* Si occupying a Ru site at the coincidence-site-lattice Σ7 (321)[-111] symmetric tilt boundary in CsCl-type RuAl, substituting for Ru 2.1 Å from the boundary plane, one solute atom per 1.00 nm²: DFT-r2SCAN (remark: not checked against measurements) segregation energy E_seg (zero: solute substituting in bulk RuAl, negative: bound) -0.94 eV